Calculations on β-SiC with DFT (LDA) (remark: doubtful: it includes the strain energy of another functional's geometry) yield a ΔEf of -0.25 eV atom⁻¹. In experiments on SiC (F-43m), the formation enthalpy is -62.7 kJ/mol (3C, 298 K).
Calculations on ordered Hf0.5Ti0.5Si (P21/m, No. 11) with r2SCAN+SOC (remark: doubtful: it includes the strain energy of another functional's geometry) yield a ΔEf of -0.81 eV atom⁻¹.
Calculations on orthorhombic NiGe (Pnma, No. 62) with DFT (LDA) (remark: doubtful: it includes the strain energy of another functional's geometry) yield a ΔEf of -0.38 eV atom⁻¹.
With DFT-r2SCAN, we obtain for BaLi2SnSe4 (I-42m, No. 121) (remark: doubtful: it includes the strain energy of another functional's geometry) a ΔEf of -1.36 eV atom⁻¹.